First-principles data

Within r²SCAN+rVV10, an O atom (bonded to C and Hf; one of 2 alike) of intact adsorbed Hf(OMe)4 on Mo(110), with half a layer of O in threefold hollows (2×1) (coverage 0.89 per nm²) is found to have a bond length O-C of 1.40 Å, a bond length O-Hf of 1.92 Å and a height above the adsorbate-free surface's top heavy atom of 3.0 Å.
An O atom (in CO2; bonded to C, and to Hf of the surface; one of 2 alike) of reacted CO2 (turned into CHO3 (with OH from the slab, on Hf)) on surface-hydroxylated m-HfO2(-111) (2.3 OH_t and 2.3 OH_br per nm²) (surface coverage 0.76 nm⁻²) was studied in r²SCAN+rVV10 (remark: other products may be lower), where its bond length O-C equals 1.25 Å, its bond length O-Hf (to the surface) equals 2.19 Å and its height above the adsorbate-free surface's top heavy atom equals 0.3 Å.
Within r²SCAN+rVV10, an O atom (in CO2; bonded to C; accepting 2 H bonds from O) of reacted CO2 (turned into CHO3 (with OH from the slab, on Al)) on amorphous Al2O3 surface with OH at an areal density of 7.2 nm⁻² (surface coverage 0.90 nm⁻²) (remark: one small patch, and a learned potential made the glass; the surface is metastable, as it has a lower form; other products may be lower) is found to have a bond length O-C of 1.24 Å, a shortest hydrogen-bond length from H to its acceptor (accepted from O) of 1.58 Å and a height above the adsorbate-free surface's top heavy atom of 0.3 Å.
An O atom (bonded to C and Al, and to Si of the surface) of intact adsorbed AlMe2(OiPr) on a-SiO2 (4.1 Si-CH3/nm²) (surface coverage 0.69 nm⁻²) was studied in r²SCAN+rVV10 (remark: one small patch, and a learned potential made the glass), where its bond length O-C equals 1.47 Å, its bond length O-Al equals 1.85 Å, its bond length O-Si (to the surface) equals 1.76 Å and its height above the adsorbate-free surface's top heavy atom equals -2.1 Å.